DFT results

compound  symmetry  system  functional  remark  heat of formation [eV per atom]  experiment
orthorhombic Nb2MoAs6  C222  -  optB88-vdW  doubtful: it includes the strain energy of another functional's geometry  -0.07  -
triclinic C10H6Br2CuI4N2  P-1  -  rVV10  -  -0.09  -
monoclinic Mg2B3  C2/m  -  BLYP  doubtful: the cell's symmetry or starting geometry may have kept it from a lower structure  0.37  -
tetragonal Os2Ni9As  P4/mmm  -  PET-OMat-S (machine-learned potential)  -  0.10  -
cubic Gd3SnO  Pm-3m  -  HSE  doubtful: it includes the strain energy of another functional's geometry  -1.47  -
trigonal MgAl2PbO6  P-3m1  -  LDA  doubtful: it includes the strain energy of another functional's geometry  -2.45  -
monoclinic HfTeSe4  P2/m  -  HSE  doubtful: it includes the strain energy of another functional's geometry  -0.72  -
orthorhombic Ti4Pd3Pt  Fmm2  -  TPSS  doubtful: it includes the strain energy of another functional's geometry  -0.63  -
monoclinic InB3NP3  Pm  -  BEEF-vdW  -  0.04  -
tetragonal Fe2InSi  P4/mmm  ferromagnetic  HSE  doubtful: it includes the strain energy of another functional's geometry  0.35  -
trigonal SbS  P-3m1  -  optB88-vdW  doubtful: it includes the strain energy of another functional's geometry  -0.29  -
SnSeO5  C2/c  -  GGA-PBEsol  -  -1.03  -
Sn2GeTeSe3  P1  P1 order with 46% unlike pairs  HSE  doubtful: it includes the strain energy of another functional's geometry  -0.23  -
hexagonal Ta4AuHgC2  P-6m2  -  LAK  -  -0.34  -
orthorhombic Ta4Ga3Al  Pmm2  -  MS-B86bl  -  -0.22  -
rhombohedral MgY2HfO6  R3  -  r²SCAN  -  -3.72  -
rhombohedral HfZr7C4O  R3m  -  GGA-PBEsol  -  -1.12  -
W2VSnSe8  P3m1  -  rev-vdW-DF2  -  -0.32  -
Y2Sc2BiTe3  Cmmm  -  GGA-PBEsol  -  -1.15  -
MoW2S8  P-3m1  -  r²SCAN+D3(BJ)  doubtful: it relaxed to a cell whose proportions differ from the given one's by over 8%  -0.35  -
triclinic As5P3  P1  P1 ordering, 75% unlike pairs  SOGGA  doubtful: it includes the strain energy of another functional's geometry  0.10  -
MoW3Se7Te  P3m1  -  rVV10  -  -0.43  -
monoclinic InAl2BP4  Cm  -  LAK  doubtful: it includes the strain energy of another functional's geometry  -0.34  -
LaY4  Cmmm  -  GGA-PBEsol  -  0.03  -
MnCuZn6  Fm-3m  -  MACE-MPA-0 (machine-learned potential)  not the ground state  -0.03  -
monoclinic Sc5Ni  C2/m  -  MS-B86bl  doubtful: it includes the strain energy of another functional's geometry  -0.11  -
orthorhombic Ca2BiInS5  Cmc21  -  PET-OMat-S (machine-learned potential)  -  -1.15  -
hexagonal manganese ditelluride (MnTe2)  P63mc  -  r²SCAN+rVV10  -  -0.41  MnTe2 (Pa-3): formation enthalpy -30 kcal/mol, or -0.434 eV/atom (298 K)
Pb2CdSnSe2S2  Pm  -  r²SCAN  doubtful: it includes the strain energy of another functional's geometry  -0.58  -
tetragonal Zn2CrSe4  P-42m  -  LDA  doubtful: it includes the strain energy of another functional's geometry  -0.29  -
YCoRuGe2  I-4m2  -  GGA-PBEsol  -  -0.67  -
tetragonal lead dioxide (PbO2)  I41/amd  -  LDA  -  -1.09  PbO2 (tetragonal, P42/mnm): formation enthalpy -277 kJ/mol